Simulation summary

Within HSE06, V_O defect in the interface region of GeO2 on Ge(111) (depth 3.0 Å in a-GeO2 from interface 1, site with 2 Ge bonds, Fermi level at the Ge valence-band maximum, referenced to O2 molecules) (remark: one site in one model; not checked against measurements) is found to have an E_form(q = +1) of 4.84 eV and an E_form(q = 0) of 3.02 eV.
A Si atom (bonded to 3 O at 1.60 to 1.66 Å and 1 C at 2.03 Å; 1.2 Å from the defect's centre; 1.1 Å into the amorphous SiO2 from the interface at the C face (000-1) of 4H-SiC) at an O vacancy (charge 0; 0.7 Å into the amorphous SiO2 from the interface at the C face (000-1) of 4H-SiC) in a stack of SiO2 on the (0001) and (000-1) surfaces of 4H-SiC was studied in r2SCAN ΔSCF on HSE06 geometries (remark: atoms' shifts narrowly missed their lab check; one small model of the interface; the frozen core made Si's shifts 12% too large in test molecules; includes this model's interface dipole), where its Si 2p core-level shift (CLS) referenced to the average binding energy inside the 4H-SiC with the defect absent equals 1.98 eV.
Within optB86b-vdW on r2SCAN geometries, Cd diffusion by exchange with a vacancy in CTi (Fm-3m) (on the Ti sublattice, in a pair with one Ti vacancy) (remark: the same calculation in r2SCAN missed its lab check; a lower path may be missing) is found to have an activation energy of diffusion at a fixed vacancy concentration of 1.97 eV.
An ordered monolayer of the carboxylic acid C13H23F3O2 (R-COOH → RCOO* + ½ H2, R = 12,12,12-trifluorododecyl) on (111) face of bare platinum (3.75 molecules per square nanometre, with 1 in the computational cell) was studied in BEEF-vdW on rev-vdW-DF2 geometries (remark: not checked against measurements), where its grafting energy per molecule from the vapour onto the ungrafted surface (favourable when negative) equals -0.90 eV and its bare-surface work function Φ_0 equals 5.92 eV.
Bi at the bcc Mo Σ3(110) twist grain boundary (solute at the Mo site with the most free volume, 1 atom per 0.84 nm²) was studied in r2SCAN (remark: this method missed its lab check), where its segregation energy ΔE_seg from a bulk Mo substitutional site (negative if bound) equals -0.24 eV.
Cl on O's site next to interstitial F in monoclinic ZrO2 (P21/c) (charge +1, spin 1/2, on the O site with 3 Zr at a mean 2.09 Å, about C1 symmetry, nucleus: O with 3 Zr at 2.04 to 2.14 Å, 2.57 Å from the atom with the most spin) was studied in r2SCAN on HSE06 geometries (remark: this charge is never the stable one), where its electric quadrupole interaction constant eQV_zz/h of O-17 equals -0.72 MHz and its Voronoi atomic spin population ρ equals 0.025 electrons.
An Y substitutional on La in A-La2O3 (charge +1, spin 1/2, about C1 symmetry, nucleus: O with 1 Y at 2.26 Å and 3 La at 2.38 to 2.52 Å, 2.96 Å from the atom with the most spin) was studied in HSE06, where its ¹⁷O A_iso equals -6.92 MHz, its A_dip(¹⁷O) (A∥ = A_iso + 2A_dip) equals -9.22 MHz, its electric quadrupole interaction constant eQV_zz/h of O-17 equals -1.49 MHz, its asymmetry parameter η equals 0.13, its Voronoi atomic spin population ρ equals 0.052 electrons and its l = 0 projected spin population in the atom's PAW sphere equals 0.001 electrons.
Within HSE06, a complex of a C substitutional on O and interstitial H in HfO2 (Pca2_1) (charge 0, spin 1/2, on the O site with 3 Hf at a mean 2.10 Å, about C1 symmetry, nucleus: Hf with 6 O at 2.07 to 2.22 Å, 1 C at 2.14 Å and 1 H at 2.55 Å, 2.14 Å from the atom with the most spin) (remark: this charge is never the stable one; the electron may be partly the host's own; the isotropic part lacks core polarization) is found to have an isotropic component of the ¹⁷⁷Hf hyperfine tensor of -26.2 MHz and a dipolar ¹⁷⁷Hf hyperfine coupling constant T (A∥ = a_iso + 2T) of 1.16 MHz.
Within r2SCAN+rVV10, a freestanding HfO2 membrane with (101) faces and 6 cation layers, derived from the tetragonal P42/nmc polymorph (indexed on a 3.6 × 3.6 × 5.2 Å cell, clean, co-doped with 1 Nb for Hf and 1 N for O per 45 Å² cell in the outermost cation layer) (remark: not checked against measurements; the doped film is only metastable) is found to have an average bond-vector change from doping in cation layer 1, counting from the doped side of 0.22 angstrom, an average bond-vector change from doping in cation layer 2, counting from the doped side of 0.14 angstrom, an average bond-vector change from doping in cation layer 3, counting from the doped side of 0.03 angstrom, an average bond-vector change from doping in cation layer 4, counting from the doped side of 0.01 angstrom, an average bond-vector change from doping in cation layer 5, counting from the doped side of 0.01 angstrom and an average bond-vector change from doping in cation layer 6, counting from the doped side of 0.00 angstrom.
Within rev-vdW-DF2//r2SCAN+rVV10, the etch step (*N)SiF3 + CH3F(g) → *N(CH3) + SiF4(g) (CH3F breaking the last Si-N back bond; once the site has reacted with 2 HF) on amorphous Si3N4 surface with 4.3 F/nm² and 4.3 NH/nm² (Si site with initial Si-F bond lengths of 1.57, 1.58 and 1.58 Å and Si-N of 1.67 Å, cleavage of the 1.67 Å bond, 1.16 nm² surface cell) (remark: not checked against measurements; its edge-sharing tetrahedra may be unusually reactive; one patch of a glass that a learned potential made; one site of one small amorphous model; the surface is metastable, as it has a lower form) is found to have an overall reaction energy (isolated reactants to isolated products) of -0.67 eV, a ΔE_rxn from isolated reactants to adsorbed products (before desorption) of -0.94 eV and a desorption energy E_des of the volatile product of 0.27 eV.
Within HSE06, a complex of a Li substitutional on Zn and a S substitutional on O in wurtzite OZn (charge 0, spin 1/2, about Cs symmetry, nucleus: S with 3 Zn at 2.28 to 2.30 Å and 1 Li at 2.43 Å, part of the defect and with the most spin) (remark: this charge is never the stable one) is found to have a ³³S nuclear quadrupole coupling constant of -33.5 MHz, an asymmetry parameter η of 0.02, a Voronoi atomic spin population ρ of 0.599 electrons, a l = 0 projected spin population in the atom's PAW sphere of 0.013 electrons and a net p-electron spin within the atom's projector augmented-wave sphere of 0.390 electrons.
the aqueous equilibrium [Ce(H2O)9]⁴⁺ + SO4²⁻ ⇌ [Ce(SO4)(H2O)7]²⁺ + 2 H2O (ligand, in any protonation state: sulfate) was studied in ωB97M-V/SMD//B3LYP-D4 with no outer waters (remark: this method missed its lab check; the method's mean absolute error on like measurements is 9.3 log units), where its decadic logarithm of the complexation constant at 25 °C equals 21.2 and its standard Gibbs free energy change for the reaction at 25 °C equals -121.2 kJ/mol.
Within r2SCAN ΔSCF on r2SCAN+rVV10 geometries, a surface Co atom (bonded to 9 Co, and to Si of the adsorbate; level with the adsorbate-free surface's top heavy atom; one of 3 alike) beside the adsorbed product of the step SiHMe3 → SiMe3* + H* on clean (0001) surface of cobalt (coverage 1.19 × 10¹⁴ cm⁻²) (remark: its lab check passed, but had no case like this; its calibration, in a metal, may not carry over; the product may have lower forms; about the mean of a spin-split line) is found to have a Co 2p3/2 core-level binding energy (CLBE, Fermi-level reference, aligned to one measured peak) of 778.35 eV.
Within RPBE, a Bi adatom on Cu(100) (remark: the same calculation in r2SCAN+rVV10 missed its lab check on metal adatoms) is found to have an adsorption energy relative to the free atom (negative = bound) of -2.672 eV.
Within r2SCAN molecular dynamics, one impact of a neutral 50 eV Ar atom on α-cristobalite SiO2(101) with 4.9 single silanols per nm² (incident along the normal, aimed at a point 0.1 Å from the highest Si atom, on a line that passes 0.87 Å from O at the top and 1.68 Å from H 0.1 Å above the top, slab at 0 K, depths below the host's highest atom, negative above it) (remark: one trajectory, not a mean) is found to have a kinetic energy of the substrate at t = 201.2 fs of 9.97 eV and a kinetic energy of the substrate at t = 281.8 fs of 8.77 eV.
The bound B–vacancy pair, with the vacancy on the C site, in CZr (Fm-3m) (B adjacent to 6 Zr) was studied in PBEsol on rescaled r2SCAN geometries (remark: not checked against measurements), where its vacancy trapping energy of interstitial boron neglecting zero-point energy (positive when trapping is favorable) equals 2.29 eV and its B–vacancy binding energy (relative to interstitial B, positive for attraction, with r2SCAN ZPE correction) equals 2.31 eV.